According to r2SCAN, Ti2RuNi2Si5 in I4mm (I4mm order with 56% unlike pairs) has a density of 5.950 g/cm^3, a mean nearest-neighbour (NN) spacing of 2.478 angstrom, an a-axis lattice constant of 3.867 angstrom and a c-axis lattice parameter of 33.94 angstrom.

At the r2SCAN level, Zn3CrO6 in R3 shows a density of 5.391 g/cm^3, a mean nearest-neighbour (NN) spacing of 1.834 angstrom, an a-axis lattice constant of 5.161 angstrom, a c-axis lattice parameter of 13.79 angstrom and an average distance from the Zn site to its first coordination shell of 2.069 angstrom.

At the PBEsol level, HoAl2 in Fd-3m (+2.4% uniaxial strain along [001]) (remark: not the ground state) shows a density of 6.111 g/cm^3, a mean nearest-neighbour (NN) spacing of 2.895 angstrom, a shortest Al–X distance (X in the first shell) of 2.735 angstrom, a maximum first-shell Al–neighbour separation r_max of 2.773 angstrom and an average lateral strain of -0.385 %. Measurements on unstrained HoAl2 (Fd-3m) find a density of 6.095 g/cm³ (X-ray density).

At the HSE06 level, ordered PbSe0.5Te0.5 in P4/mmm shows a density of 8.031 g/cm^3 and a mean nearest-neighbour (NN) spacing of 3.178 angstrom.

At the r2SCAN level, PbSnTe2 in P2/m shows a density of 7.165 g/cm^3 and a mean nearest-neighbour (NN) spacing of 3.228 angstrom.

According to PBEsol, Cr3Fe7Ni2Pd2 in P4mm (remark: doubtful) has a density of 9.140 g/cm^3, a mean nearest-neighbour (NN) spacing of 2.478 angstrom, an a-axis lattice constant of 2.530 angstrom, a c-axis lattice parameter of 24.90 angstrom and an average distance from the Cr site to its 12 nearest neighbors of 2.489 angstrom.

According to r2SCAN, Ti5Mo4Ni in P4/mmm has a density of 7.406 g/cm^3, a mean nearest-neighbour (NN) spacing of 2.696 angstrom, an a-axis lattice constant of 3.134 angstrom, a c-axis lattice parameter of 15.57 angstrom and an average distance from the Ni site to its 8 nearest neighbors of 2.664 angstrom.

At the PBEsol level, Ni10CuPd in P-6m2 shows a density of 9.575 g/cm^3, a mean nearest-neighbour (NN) spacing of 2.450 angstrom, an a-axis lattice constant of 2.498 angstrom and an average distance from the Ni site to its 12 nearest neighbors of 2.483 angstrom.

At the PBEsol level, NaGaGeSe4 in I-4 shows a density of 4.284 g/cm^3, a mean nearest-neighbour (NN) spacing of 2.457 angstrom, an a-axis lattice constant of 6.423 angstrom, a c-axis lattice parameter of 9.043 angstrom and an average distance from the Na site to its 4 nearest neighbors of 2.905 angstrom.

According to PBEsol, Ba7Y3C2 in Cmmm has a density of 4.529 g/cm^3, a mean nearest-neighbour (NN) spacing of 2.950 angstrom, an a-axis lattice constant of 5.944 angstrom, a length of lattice vector b of 25.50 angstrom, a c-axis lattice parameter of 6.057 angstrom and an average distance from the C site to its 6 nearest neighbors of 2.848 angstrom.

At the PBEsol level, PbB2Te4 in I422 shows a density of 6.669 g/cm^3, a mean nearest-neighbour (NN) spacing of 2.422 angstrom, an a-axis lattice constant of 7.832 angstrom, a c-axis lattice parameter of 6.002 angstrom and an average distance from the Te site to its 2 nearest neighbors of 2.272 angstrom.

According to HSE06+D3, TiPt2S2Se4 in Cm has a density of 7.244 g/cm^3, a mean nearest-neighbour (NN) spacing of 2.420 angstrom, an a-axis lattice constant of 18.13 angstrom, a length of lattice vector b of 3.586 angstrom, a c-axis lattice parameter of 5.769 angstrom and a conventional unit cell angle β of 89.80 °.

At the r2SCAN level, InAlPAs in P3m1 shows a density of 4.240 g/cm^3, a mean nearest-neighbour (NN) spacing of 2.438 angstrom, an a-axis lattice constant of 4.085 angstrom, a c-axis lattice parameter of 6.713 angstrom and an average distance from the As site to its 4 nearest neighbors of 2.525 angstrom.

At the r²SCAN+rVV10 level, Sn6H18F2N2Pd in C2/m (under 6 GPa pressure) shows a density of 4.782 g/cm^3, a mean nearest-neighbour (NN) spacing of 1.589 angstrom, a shortest Sn–X distance (X in the first shell) of 1.694 angstrom, a maximum first-shell Sn–neighbour separation r_max of 1.705 angstrom and a ΔV/V of -28.91 %.

At the PBEsol level, GdPdGa in P-62m shows a density of 9.526 g/cm^3, a mean nearest-neighbour (NN) spacing of 2.757 angstrom, an a-axis lattice constant of 7.147 angstrom, a c-axis lattice parameter of 3.941 angstrom and an average distance from the Ga site to its 12 nearest neighbors of 3.007 angstrom.

At the PBEsol level, Co3Ga2Ge in Cmmm (spins alternating (001) planes) shows a density of 9.289 g/cm^3 and a mean nearest-neighbour (NN) spacing of 2.428 angstrom.